DFT results

formula	symmetry	case	theory	result
BiAsSe3	No. 62	temperature: 300	r2SCAN+rVV10	lattice thermal conductivity in its best direction at 300 K by the Boltzmann equation in r2SCAN 2.10 W/(m K); mean lattice thermal conductivity with one isotope of each element at 300 K by the Boltzmann equation in r2SCAN 1.05 W/(m K); share of the heat-carrying phonons' scattering that is by four-phonon collisions at 300 K by the Boltzmann equation in r2SCAN 8.2 %; free path beyond which half of the heat is carried at 300 K by the Boltzmann equation in r2SCAN 12.7 nm
TiMo7	No. 123	spin-orbit: if heavy	DFT-r2SCAN	resistivity at 300 K of a square wire 8 nm wide in r2SCAN, with any correction for spin-orbit coupling 16.6 μΩ cm